LAK with a full core hole on r2SCAN geometries run on amorphous indium zinc oxide with an atomic In:Zn ratio of 1:2, O atom (neighbours Zn at 1.92 Å (which has 4 O), Zn at 1.94 Å (3 O), Zn at 2.05 Å (4 O), In at 2.14 Å (6 O); 2.52 Å from the defect) at an O vacancy (charge 0; the missing O was bonded to 2 In and 2 Zn; nearest metals Zn at 1.7 Å, In at 1.8 Å, In at 2.1 Å, Zn at 2.9 Å and Zn at 3.5 Å), 1 eV broadening, energy scale calibrated to ZnO's measured peak (remark: not checked against measurements; a learned potential made the glass; it may ionize in a larger cell) finished: oxygen K-edge photoabsorption cross section at peak 1 of 4 = 0.90 Mb, σ_peak (O K-edge, 2nd of 4 peaks) = 0.94 Mb, O K-edge NEXAFS cross section at the 3rd of 4 maxima = 0.82 Mb, O K-edge XAS intensity at the top of peak 4 of 4 (as a cross section) = 0.45 Mb
r2SCAN-D4//ωB97X-D3(BJ) run on an intermediate of the gas-phase ligand exchange Ti(CH3)2Cl2 + Al(CH3)3 → Ti(CH3)3Cl + Al(CH3)2Cl, singlet, with both the old and the new bonds (remark: not checked against measurements) finished: relative enthalpy ΔH at 298 K (isolated reactants taken as zero) = -28.4 kJ/mol
RPBE//rev-vdW-DF2 run on the reaction Ru(Me-amd)2(CO)2* → Ru(CH3NC(CH3)NCH2)(Me-amd)(CO)2* + H* on Ru(0001) precovered with 5.7 NH per nm², 1.59 nm² cell, Me-amd: N,N'-dimethylacetamidinate (remark: the clean surface was searched harder than the layer) finished: ΔETS relative to the clean surface (gas-phase reference for both) = 1.79 eV
rev-vdW-DF2 run on bare Al(111), ordered monolayer of the carboxylic acid C13H23F3O2 (R-COOH → RCOO* + ½ H2, R = 12,12,12-trifluorododecyl), 4.84 molecules per nm², 1 per cell finished: number of gauche dihedrals in the tail chains = 0 per cell, mean molecule–substrate bond count = 2 per molecule, average length of the bonds between the molecule's oxygen and surface aluminum = 1.93 Å
optB88-vdW//rev-vdW-DF2 run on dissociation of adsorbed SiH3CH3 into adsorbed SiH2CH3 and adsorbed H on the Si-terminated (011) surface of MnP-type RhSi (b < a < c setting) precovered with 20.2 Rh per nm², 1.58 nm² cell (remark: not checked against measurements; it may split as it lands) finished: energy of reaction with all species adsorbed separately = -1.96 eV
r²SCAN run on amorphous indium gallium oxide with an atomic In:Ga ratio of 1:1, O atom (bonded to 1 In and 2 Ga; 2.57 Å from the defect) at an O vacancy holding one H (charge -1; as H on metal; the missing O was bonded to 3 In and 1 Ga; nearest metals In at 1.6 Å, Ga at 1.7 Å, In at 2.4 Å, In at 2.4 Å and Ga at 3.6 Å) (remark: not checked against measurements; a learned potential made the glass; metals trap two of the electrons, and in HSE06 such forms are almost never as stable as charge +1; without the cell's charged background, about 0.2 eV higher per unit of positive charge; with the core hole its sign may differ) finished: initial-state O 1s core-level shift (CLS) from the mean O binding energy in the defect-free film = 0.24 eV, ΔEB(O 1s, initial state) with respect to the same site in the defect-free cell = -0.16 eV
r2SCAN+rVV10 on rev-vdW-DF2 geometries run on clean rutile GeO2 (110) surface, ordered monolayer of the alcohol C4H10O (R-OH → RO* + H*, R = butyl, H* on a surface anion), 3.74 molecules per nm², 2 per cell (remark: this kind of calculation missed its lab check; sensitive to the slab's thickness; such changes were mostly too negative; protons moved, so the layer isn't quite the equation's product) finished: work function shift ΔΦ on coating (vacuum-level step, excluding band bending) = -2.33 eV
r2SCAN+rVV10 run on sp²-bonded amorphous phase of BN, reaction B-N + HCl → B-Cl + H-N of one molecule with one B-N bond, at one 1.44 Å bond picked for a low transition state, with the attacked B bonded to 3 N, and the leaving N to 3 B at angles of 106° and 112° to the bond, at the transition state (remark: the glass is a bond-switching model; the highest of 2 saddles) finished: atoms-in-molecules (AIM) charge on the B undergoing attack = 2.26 e, Bader charge on the leaving N atom = -2.15 e, atoms-in-molecules (AIM) net charge of the molecule's chlorine = -0.59 e, partial charge (Bader) on the transferred H = 0.44 e
rev-vdW-DF2 run on gaseous SnC3ClH7O, the monomer of Sn2(OiPr)2Cl2, from the crystal with space group P21/c, 2 formula units per primitive cell finished: lowest harmonic frequency ω_min = 13 cm^-1
PBEsol on r2SCAN geometries run on niobium(IV) carbide (space group Fm-3m), substitutional Bi impurity at the C site (remark: not checked against measurements; the ideal crystal is unstable in this method) finished: heat of solution of bismuth (references: bulk Bi, diamond-phase carbon) = 8.71 eV
HSE run on MgO (space group Fm-3m), interstitial Al, in the lowest form on its migration path (remark: not checked against measurements) finished: lowest principal elastic dipole moment at charge +1 and EF = Ev (positive sign: defect expands the lattice) = 23.6 eV, middle eigenvalue of the elastic dipole tensor, charge state +1, EF at the valence band maximum (positive for lattice expansion) = 23.6 eV, P_max(q = +1, EF = E_VBM), largest eigenvalue of the elastic dipole tensor (positive = expansion) = 43.1 eV
LAK on r2SCAN geometries run on As-substituted GaN (P63mc, N-site dopant fraction 6.25%, dopant concentration 2.7×10²¹ cm⁻³), periodic array of neutral dopants, at the undoped r2SCAN lattice, no spin-orbit coupling (remark: not checked against measurements) finished: doping-induced conduction band edge shift (aligned at the host cores) = 0.031 eV, retained spectral weight at the conduction band minimum (CBM) = 86 %, As contribution to the conduction band minimum = 0.9 %